Simulation summary

Task: estimate the r2SCAN meta-GGA result for La2GaAs (Cmcm, #63).
Answer: resistivity at 300 K of a square wire 8 nm wide in r2SCAN, with any correction for spin-orbit coupling 75.4 μΩ cm, Drude lifetime of the electrons at 300 K in r2SCAN, with any correction for spin-orbit coupling 12.2 fs, phonon-limited resistivity at 77 K by Ziman's formula in r2SCAN, with any correction for spin-orbit coupling 17.29 μΩ cm, plasma energy in r2SCAN, with any correction for spin-orbit coupling 2.13 eV, rise of the phonon-limited resistivity with temperature at 300 K in r2SCAN, with any correction for spin-orbit coupling 0.348 % per K and ratio of the highest to the lowest resistivity by direction 16.29

Q: What does r2SCAN, at 300 K with vibrations give for CaScPd2 (P4/mmm, #123)?
A: The volume at 300 K with vibrations by r2SCAN is 20.03 Å³ per atom.

Task: estimate the r2SCAN+U result for the (110) face of double perovskite Ba2MnMoO6.
Answer: surface energy 0.93 J/m2

Q: What does harmonic phonons in HSE06 (as a correction to r2SCAN's) give for KBaLaWO6 (F-43m, #216)?
A: The highest phonon at Γ without the LO shift by HSE06 is 879 cm⁻¹, the most imaginary phonon (negative, or 0 if there is none) by HSE06 is -101 cm⁻¹, the lowest optical phonon at Γ (negative if imaginary) by HSE06 is -101 cm⁻¹, the lowest phonon among the waves that double the cell (negative if imaginary) by HSE06 is -77 cm⁻¹ and the top of the phonon spectrum by HSE06 is 879 cm⁻¹.

Q: What does r2SCAN+rVV10 give for InGeTe3 (R-3, #148)?
A: The density is 5.93 g/cm³, the energy above competing phases is -25 meV/atom and the cohesive energy is 3.09 eV/atom.

Q: What does HSE06 with independent particles, at long wavelengths give for Ba2AmZrO6 (P4/mmm, #123)?
A: The long-wave birefringence by independent particles on HSE06's bands is 0.051 and the long-wave refractive index by independent particles on HSE06's bands is 2.04.

Task: estimate the G₀W₀@r2SCAN result for In4SnBi4 (I4/m).
Answer: lifetime of electrons at 2 eV by G0W0 9.9 fs, inelastic mean free path of electrons at 2 eV by G0W0 7.2 nm, inelastic mean free path of electrons at 5 eV by G0W0 1.55 nm, lifetime of holes at 2 eV by G0W0 6.4 fs and inelastic mean free path of holes at 2 eV by G0W0 4.9 nm

Task: estimate the r2SCAN meta-GGA result for GeAs4O12 (Pbcn).
Answer: density 4.38 g/cm³, energy above competing phases 49 meV/atom and cohesive energy 4.19 eV/atom

Task: estimate the r2SCAN+rVV10 result for the (001) face of Cs4P2Se9 (C2/c, #15).
Answer: surface energy 0.25 J/m2

Task: estimate the r2SCAN meta-GGA result for the (10-12) face of LaNi3Ge2 (P63/mmc, #194) (spin polarization neglected).
Answer: work function 3.89 eV

Task: estimate the Boltzmann equation in r2SCAN+rVV10 result for Ge3Te4 (R-3m, #166) (remark: without scattering by electrons; metallic, and in good metals electrons carry most of the heat; the lattice part leaves out scattering by electrons, so may be too high).
Answer: electronic thermal conductivity by Wiedemann Franz at 300 K (r2SCAN) 10.00 W/(m K), ratio of the lattice thermal conductivity in r2SCAN with dispersion forces at 300 K in the best direction to that in the worst 4.32, lattice thermal conductivity in r2SCAN with dispersion forces at 300 K in the worst direction 0.56 W/(m K) and mean lattice thermal conductivity at 300 K by the Boltzmann equation in r2SCAN 1.80 W/(m K)

Q: What does Meep, on r2SCAN+rVV10 give for Fe5Al6 (I4/mmm, #139)?
A: The wire-grid extinction ratio at 365 nm is 27.7 dB and the wire-grid transmittance at 365 nm is 65 %.

Q: What does r2SCAN+rVV10 give for La2InTe (P4/mmm, #123)?
A: The computed band gap is 0.00 eV.

Task: estimate the r2SCAN+rVV10 result for BaCuBi (P63/mmc, #194).
Answer: density 7.50 g/cm³, energy above competing phases 62 meV/atom, cohesive energy 3.64 eV/atom and states at Fermi level 0.04 per eV per atom

Q: What does r2SCAN meta-GGA give for high-pressure orthorhombic FeP4?
A: The shear modulus is 131 GPa and the Young's modulus is 303 GPa.

Q: What does r2SCAN+rVV10 give for C49 HfSi2 (Cmcm, #63)?
A: The shear modulus is 104 GPa and the Young's modulus is 250 GPa.